DFT results

formula & system & functional & remark & result \\
\hline
amorphous 2:2:1 indium-gallium-zinc oxide & O atom (bonded to 2 In and 1 Ga at 1.84 to 2.15 Å), defect-free, quenched sample 8 & HSE06 on r2SCAN geometries & such values missed their lab check; a learned potential made the glass & ¹⁷O quadrupole coupling constant (C_Q) 5.01 MHz \\
amorphous 2:3:1 indium-gallium-zinc oxide & O atom (bonded to 2 In, 1 Ga and 1 Zn; 3.10 Å from the defect) at interstitial H (charge -1; as a hydroxyl; nearest metals Zn at 2.5 Å, Ga at 2.5 Å, Ga at 2.6 Å, Ga at 2.8 Å and Ga at 3.2 Å) & LAK on r2SCAN geometries & such values missed their lab check; a learned potential made the glass; metals trap two of the electrons, and in HSE06 such forms are almost never as stable as charge +1 & ¹⁷O quadrupole coupling constant (C_Q) -3.08 MHz \\
amorphous In-Ga-Zn oxide (In:Ga:Zn = 1:1:4) & O atom (bonded to 2 Ga and 2 Zn; 3.17 Å from the defect) at an O vacancy (charge 0; the missing O was bonded to 1 In, 1 Ga and 2 Zn; nearest metals Ga at 1.6 Å, Zn at 1.7 Å, In at 2.4 Å, Zn at 2.6 Å and Zn at 3.3 Å) & r²SCAN & such values missed their lab check; a learned potential made the glass & ¹⁷O quadrupole coupling constant (C_Q) 2.65 MHz; asymmetry parameter of the nuclear quadrupole interaction 0.87 \\
amorphous In-Zn mixed oxide with a molar In-to-Zn ratio of 1:5 & O atom (bonded to 1 In and 3 Zn at 1.84 to 2.54 Å), defect-free, quenched sample 2 & r²SCAN & such values missed their lab check; a learned potential made the glass & ¹⁷O quadrupole coupling constant (C_Q) -2.53 MHz; asymmetry parameter of the nuclear quadrupole interaction 0.59 \\